DFT results

When a C_{O} center in zircon-type HfSiO4 (sublattice concentration 1/24) is calculated with DFT-PBEsol (remark: doubtful: two programs disagree under PBEsol), the calculated gap between filled and empty levels is 0.981 eV.

We ran MS-PBEl on a C_{S} center in rock-salt CdS (sublattice concentration 1/16) and found that its calculated gap between filled and empty levels is 0.000 eV.

When a (100)-oriented Ba5Mg surface in C2/m, no. 12 (6.8 Å thick) is calculated with DFT-PBEsol, the surface energy is 0.36 J/m².

We ran r2SCAN+D3(BJ) on a Mo_{Ti} center in BaTiO3 in Amm2, no. 38 (sublattice concentration 1/8) and found that its net spin moment of the cell is 2 μB and its largest spin moment on one atom is 1.001 μB.

When a Ni_{Nb} center in NbS in P3m1, no. 156 (sublattice concentration 1/18) is calculated with DFT-HSE06, the substitution energy is 0.55 eV.

When the (100) surface of Cd5OS4 in I-4m2 (8.1 Å film) is calculated with DFT-PBEsol (remark: doubtful: the cells may differ in a second way, such as a distortion that only some of them made, so their differences needn't come from the stated change), the surface energy is 0.45 J/m².

We ran HISS on Cd2Zn3S5 in Cm, no. 8 and found that its calculated smallest direct gap is 3.140 eV.

When a (11-20)-oriented Sc2Au4ZnGa surface in R-3m, no. 166 (4.6 Å thick) is calculated with DFT-r2SCAN, the surface energy is 1.05 J/m².

When Ti2Ta2Zn in Fmmm, no. 69 is calculated with SCAN+rVV10, the calculated band gap is 0.00 eV.

We ran r2SCAN+D3(BJ) on a (001)-oriented LiTiSi2O6 pyroxene surface (5.0 Å thick) and found that its electron affinity is 4.49 eV.

When HfTiS4 in C2/m, no. 12 is calculated with rVV10 (remark: doubtful: the gap is so narrow that the bands may be inverted), the hole mass (harmonic mean over directions) is 0.594 m_e.

We ran PET-MAD-S 1.6+D3(BJ) (machine-learned potential) on Hf2SnS5Se in Cm, no. 8 and found that its bulk modulus is 34 GPa.

When the (10-11) surface of CaTiO3 in R-3 (8.7 Å film) is calculated with r2SCAN+rVV10, the electron affinity is 1.14 eV.

We ran DFT-r2SCAN on RbBr4 in P1, no. 1 and found that its lattice constant a is 5.735 Å, its lattice constant b is 7.415 Å and its lattice constant c is 9.292 Å.

We ran DFT-r2SCAN on a S_{Br} center (next to 3 Mn) in MnFeBr4 in R-3m, no. 166 (sublattice concentration 1/16) and found that its net spin moment of the cell is 35.39 μB and its largest spin moment on one atom is 4.581 μB.

When a (101)-oriented CoNi4 surface in I4/m, no. 87 (8.8 Å thick) is calculated with DFT-r2SCAN, the net magnetic moment is 0.99 μB per atom.

When a V_{Ge}^0 center (site 3 of 7) in SnGe11 in Pmm2, no. 25 (24-site supercell, μ_Ge at the Ge-rich limit) is calculated with DFT-PBEsol (remark: doubtful), the formation energy is 1.71 eV.

We ran r2SCAN+SOC on Hg substituting for Ga (site 4 of 5) in Ga5Al3As4Sb4 in Cm (10% Hg) and found that its calculated gap between filled and empty levels is 0.000 eV.

We ran revPBE0 on La3NbO7 in C2221, no. 20 and found that its calculated widest gap near the Fermi level is 5.273 eV and its calculated gap between filled and empty levels is 5.273 eV. In experiments on La3NbO7 (phase not stated), the band gap is 3.9 eV (powder).

When PtTiAl3 in P3m1, no. 156 is calculated with DFT-PBEsol, the density of states within about 0.4 eV of the Fermi level is 0.646 states/eV per atom.

We ran optB88-vdW on a S_{O} center (next to 2 Mn and 1 W) in Mn2HfWO8 in Cmmm, no. 65 (sublattice concentration 1/16) (remark: not the ground state) and found that its net spin moment of the cell is 16 μB and its largest spin moment on one atom is 3.551 μB.

When Cd substituting for Ag in SrLa2Ag2Al7 in C2/m (1 in 6) is calculated with SG4, the density of states within about 0.4 eV of the Fermi level is 0.426 states/eV per atom.

When In2Al3Sb5 in Imm2, no. 44 is calculated with DFT-r2SCAN, the mean electron effective mass is 0.07 electron masses.

When a Se_{S} center (4-fold site) in BaCe2ZnS5 in I4/mcm, no. 140 (sublattice concentration 1/20) is calculated with HSEsol, the net spin moment of the cell is 8 μB and the largest spin moment on one atom is 0.970 μB.

When Cs4ZnCdSb2H2 in Pm is calculated with PET-OMat-S (machine-learned potential), the volume is 38.9 Å³ per atom.

We ran DFT-PBEsol on a Pd_{Mn} center in orthorhombic MnAl6 (sublattice concentration 1/6) and found that its substitution energy is -0.47 eV.

When Mo substituting for Ti (site 1 of 3) in HfTi3C2N2 in P4mm (1 in 12) is calculated with DFT-PBEsol, the substitution energy is 2.86 eV.

When Ba substituting for Cs in CsKPdH4 in I-4m2 (1 in 4) is calculated with r2SCAN0 (remark: doubtful), the net spin moment of the cell is 0.250 μB and the largest spin moment on one atom is 0.015 μB.

We ran DFT-PBEsol on Mg3Zr4 in P63/m, no. 176 and found that its bulk modulus is 72 GPa.

When a (001)-oriented Y2HfO5 surface in Cmcm, no. 63 (16.1 Å thick) is calculated with DFT (LDA), the electron affinity is 1.57 eV.

When Hf4CuZn in P4/mcc, no. 124 is calculated with DFT-r2SCAN, the volume is 18.8 Å³ per atom.

When V3Rh5 in Amm2 is calculated with DFT-HSE06, the calculated band gap is 0.00 eV.